SiO2 on 4H-SiC(0001) and (000-1) (model 2), Si atom (bonded to 3 C at 1.98 to 2.00 Å; 0.0 Å from the defect's centre; 0.5 Å into the 4H-SiC from the interface at the Si face (0001) of 4H-SiC) at a Si dangling bond (backed by three C) (charge -1; 0.5 Å into the 4H-SiC from the interface at the Si face (0001) of 4H-SiC) in a stack | PBEsol ΔSCF on HSE06 geometries (remark: atoms' shifts narrowly missed their lab check; one small model of the interface; the frozen core made Si's shifts 12% too large in test molecules) | Si 2p CLS vs. the mean BE inside defect-free 4H-SiC: -1.99 eV | Si 2p initial-state shift with respect to the average binding energy in the interior of the 4H-SiC without the defect: -1.79 eV | final-state term of ΔBE(Si 2p) vs. avg. BE inside defect-free 4H-SiC: -0.20 eV
SiO2 on (001) silicon (model 2), Si atom (bonded to 1 O at 1.65 Å and 3 Si at 2.31 to 2.38 Å; 1.7 Å from the defect's centre; 1.2 Å into the Si from the interface) at an O vacancy with added H (charge -1; 1.1 Å into the Si from the interface) in a stack | r2SCAN ΔSCF on HSE06 geometries (remark: atoms' shifts narrowly missed their lab check; one small model of the interface; the passivant doesn't stay bonded at the defect; the frozen core made Si's shifts 12% too large in test molecules) | Si 2p binding energy minus its mean over interior atoms of the silicon without the defect: 0.49 eV
diamond cubic Si, Sb on a lattice site neighboring Ga on a lattice site (Sb(Si)–Ga(Si)), charge 0, atom: Si with 3 Si at 2.34 to 2.35 Å and 1 Ga at 2.36 Å, 2.4 Å from the defect | PBEsol ΔSCF on r2SCAN geometries (remark: such values missed their lab check; one k-point can split like atoms by about 0.3 eV; the frozen core may make Si's shifts 10 to 20% too large) | Si 2p core-electron binding energy shift (ΔCEBE) relative to the pristine lattice: -0.35 eV
HfO2/SiO2/Si(110), Si atom (bonded to 1 H at 1.50 Å and 3 Si at 2.37 to 2.38 Å; 5.0 Å from the defect's centre; 0.6 Å into the Si from the Si/SiO2 interface at the channel's lower face) at interstitial H (charge +1; 1.5 Å into the amorphous SiO2 from the SiO2/HfO2 interface nearest the channel's lower face) in a stack | HSE06 ΔSCF (remark: atoms' shifts narrowly missed their lab check; one small model of the interface; the frozen core made Si's shifts 12% too large in test molecules) | Si 2p binding energy minus its mean over interior atoms of the silicon without the defect: 0.33 eV